Calculated properties

crystal & space group & method & result \\
\hline
MgZr(BO3)2 & R-3 & r2SCAN meta-GGA & formation energy -3.04 eV per atom \\
C13H18N2O4 & Cc & r²SCAN+rVV10 & gap slope with pressure -58.4 meV/GPa; computed gap slope with log volume 0.66 eV; computed least direct gap slope with log volume 0.69 eV; hydrostatic bulk modulus 11.3 GPa \\
InBaF5 & Immm & HSE06 hybrid DFT & computed band gap 7.19 eV \\
FeV2(PO4)3 & P-1 & HSE06 hybrid DFT & computed band gap 1.40 eV \\
ZnAu4Y2 & C2/m & r2SCAN meta-GGA & states at the Fermi level per eV per atom of its element (Y 4d) 0.71; states at the Fermi level per eV per atom of its element (Au 5d) 0.057; states at the Fermi level per eV per atom of its element (Zn 3d) 0.006 \\
Cu4La2Ge3As & P4mm & r2SCAN meta-GGA & absorption of a small sphere in water (400 to 700 nm) 14 μm²/μm³; absorption of a small sphere in water (700 to 1350 nm) 6.2 μm²/μm³ \\
SrPdSb2 & Cmcm & r²SCAN+rVV10 & bulk modulus 65 GPa \\
Ni6Ir2Si & C2/m & r2SCAN meta-GGA & states at Fermi level with spin-orbit coupling 0.92 per eV per atom; cohesive energy with spin-orbit coupling 5.12 eV/atom \\
TlCrP2O7 & P21/c & r²SCAN+U & magnetic moment 0.00 μB per atom \\
USrCsCl6 & P-31c & r²SCAN+U & formation energy -2.45 eV per atom \\
K3Sr2RhO6 & C2/m & r2SCAN meta-GGA & nearest neighbours (Rh–O) 1.96 Å; nearest neighbours (Sr–O) 2.47 Å; nearest neighbours (K–O) 2.64 Å \\
C16H10F8I2O3S & P-1 & r²SCAN+rVV10 & mean Bader charge (C) 0.35 e; mean Bader charge (H) 0.18 e; mean Bader charge (O) -1.24 e; mean Bader charge (S) 1.18 e; mean Bader charge (I) 0.27 e; mean Bader charge (F) -0.68 e \\
NiPuBr6 & C2/m & r²SCAN+U+rVV10 & energy above hull 61 meV/atom; density 5.47 g/cm³; formation energy with spin-orbit coupling -1.186 eV/atom \\
PdIrFe2 & Pmmm & r2SCAN meta-GGA & states at the Fermi level 0.56 per eV per atom \\
Co3Ni3Te2O16 & Cm & r²SCAN+U & mean Bader basin volume (Ni) 7.1 Å³; mean Bader basin volume (Co) 7.1 Å³; mean Bader basin volume (Te) 8.9 Å³; mean Bader basin volume (O) 11.6 Å³ \\
InZn3Pt4Ba2 & P-4m2 & r2SCAN meta-GGA & interband ε2 (3 eV) 11; interband ε2 (5 eV) 4.5 \\
HfNpLi2O6 & P2_1/c & r2SCAN meta-GGA & formation energy -3.02 eV per atom \\
Ir2Ba2Si2B & C2/m & r2SCAN meta-GGA & formation energy -0.76 eV per atom \\
SnY & Pnma & r2SCAN meta-GGA & mean Bader basin volume (Y) 18.4 Å³; mean Bader basin volume (Sn) 36.6 Å³ \\
Ga2Zn3Ba2 & C2/m & r2SCAN meta-GGA & electrons per atom (filled shells, Ga 4p) 3.2; band centre from the Fermi level (filled shells, Ga 4p) -2.06 eV \\
Pt2IrBa8 & C2/m & r2SCAN meta-GGA & mean Bader charge (Ba) 0.74 e; mean Bader charge (Ir) -2.08 e; mean Bader charge (Pt) -1.77 e \\
AgBS2 & P2_1 & r²SCAN + spin-orbit coupling & valence spin splitting 20 meV; conduction spin splitting 14 meV \\
Mg2Ni6B & Fm-3m & r2SCAN meta-GGA & formation energy -0.23 eV per atom \\
C14H12O8S & P-1 & r²SCAN+rVV10 & electron mass (at 8° from b) 1.4 m_e; electron mass (at 12° from the normal to the bc plane) 5.3 m_e \\